DFT results

* Sc3Ni7Cu2 [R-3m, #166]: r²SCAN electrons per atom (filled shells, Sc 3d) 1.9, band centre from the Fermi level (filled shells, Sc 3d) -2.38 eV, electrons per atom (filled shells, Ni 3d) 8.9, band centre from the Fermi level (filled shells, Ni 3d) -1.95 eV, electrons per atom (filled shells, Cu 3d) 9.7, band centre from the Fermi level (filled shells, Cu 3d) -3.36 eV
* La3Ni4Zn2 [C2/m]: r²SCAN field gradient Vzz (Zn) 9.29 ×10²¹ V/m², field gradient's asymmetry (Zn) 0.27, quadrupole coupling size (Zn) 27.4 MHz, highest NQR line (Zn) 8.11 MHz